Simulation summary

[r²SCAN+rVV10] K2Dy2NpSe6 (C2/m, no. 12): mean Bader basin volume (K) = 22.1 Å³, mean Bader basin volume (Dy) = 16.5 Å³, mean Bader basin volume (Np) = 20.2 Å³, mean Bader basin volume (Se) = 39.1 Å³
[DFT (r2SCAN)] Sc3Ir2Sn (P4/mmm, no. 123): formation energy = -0.95 eV/atom
[DFT (r2SCAN)] SrNiPdAs2 (P4/nmm, no. 129): field gradient Vzz (Sr) = 1.13 ×10²¹ V/m², field gradient's asymmetry (Sr) = 0.00, quadrupole coupling size (Sr) = 8.36 MHz, highest NQR line (Sr) = 1.39 MHz, field gradient Vzz (Ni) = -0.91 ×10²¹ V/m², field gradient's asymmetry (Ni) = 0.00
[DFT (r2SCAN)] RbLiThO3 (Cmcm): electron density of states mass = 0.52 m_e, effective density of conduction states at 300 K = 9.4e+18 per cm³, distance to the next conduction band = 0.74 eV, hole mass = 1.5 m_e, hole density of states mass = 3.9 m_e, effective density of valence states at 300 K = 1.9e+20 per cm³
[r²SCAN+rVV10] Ba2Sr2Bi2O (I4/mmm, no. 139): gap slope with pressure = -50.6 meV/GPa, calculated gap slope with log volume = 2.03 eV, calculated least direct gap slope with log volume = 2.03 eV, hydrostatic bulk modulus = 40.1 GPa
[DFT (r2SCAN)] V2CrCo (P4/mmm, no. 123): elastic constant (C11) = 318 GPa, elastic constant (C12) = 123 GPa, elastic constant (C13) = 91.7 GPa, elastic constant (C33) = 312 GPa, elastic constant (C44) = 83.4 GPa, elastic constant (C66) = 103 GPa
[hybrid DFT (HSE06)] cubic double perovskite Sr2MgWO6: calculated band gap = 4.33 eV [experiment: Sr2MgWO6 (I4/m): optical gap 3.6 eV (onset of absorption, approximate)]
[r²SCAN+rVV10] C9H11CdClN6O (P-1, no. 2): elastic constant (C11) = 44.9 GPa, elastic constant (C12) = 7.6 GPa, elastic constant (C13) = 5.4 GPa, elastic constant (C22) = 15.4 GPa, elastic constant (C23) = 7.7 GPa, elastic constant (C33) = 9.4 GPa